Computed values

Task: estimate the ωB97M(2) with measured sublimation enthalpies result for the reaction MoOCl4(g) + CO(g) → Mo(s) + CO2(g) + 2 Cl2(g) (remark: the same calculation in ωB97M-V missed its lab check).
Answer: heat of reaction at 298 K (ΔH) 3.15 eV

Q: What does ωB97M(2) with measured sublimation enthalpies give for the reaction Ru(PF3)5(g) + 3 CH3CH2I(g) + 15 H2(g) → Ru(s) + 3 C2H4(g) + 5 PH3(g) + 15 HF(g) + 3 HI(g) (remark: the same calculation in ωB97M-V missed its lab check)?
A: The heat of reaction at 298 K (ΔH) is 12.78 eV.

Task: estimate the ωB97M(2) with measured sublimation enthalpies result for the reaction Ir(EtCp)(cod)(g) + 15 NH3(g) → Ir(s) + 15 HCN(g) + 51/2 H2(g) (cod: 1,5-cyclooctadiene) (remark: the same calculation in ωB97M-V missed its lab check).
Answer: heat of reaction at 298 K (ΔH) 27.64 eV

Task: estimate the ωB97M-V with measured sublimation enthalpies result for the reaction of Rh(CH₂CHCH₂)₃(g) with 51/2 O₃(g) to give Rh(s), 9 CO₂(g), 51/2 O₂(g) and 15/2 H₂O(g) (remark: this method missed its lab check).
Answer: heat of reaction at 298 K (ΔH) -105.61 eV